Computed values

According to PBEsol, rhombohedral In1 N1 Ti2 (R3m, no. 160) has an electronic density of states near the Fermi level (within about 0.2 eV) of 0.582 states/eV per atom, a mean Fermi velocity ⟨v$_{F}$⟩ of 2.588 10⁵ m/s, an unscreened plasma energy averaged over polarisation directions of 3.239 eV, a ħω_p,ab of 3.588 eV, a Drude ħω_p (c-axis component) of 2.391 eV and a mean ρ$_{0}$ × λ over crystal directions of 16.76 10⁻¹⁶ Ω m². According to LDA, orthorhombic Se1 Sn1 (Fmm2, no. 42) (under an applied pressure of 2 GPa) has an electronic density of states near the Fermi level (within about 0.2 eV) of 0.146 states/eV per atom and a mean Fermi velocity ⟨v$_{F}$⟩ of 5.802 10⁵ m/s. At the HSE06 level, tetragonal Cu2 In1 Mg3 (P4/mmm, no. 123) ((001) biaxial strain, ε = -1.5%) shows an electronic density of states near the Fermi level (within about 0.2 eV) of 0.287 states/eV per atom. According to r2SCAN, InAu2Sb (R-3m) has an electronic density of states near the Fermi level (within about 0.2 eV) of 0.434 states/eV per atom and a mean Fermi velocity ⟨v$_{F}$⟩ of 11.14 10⁵ m/s.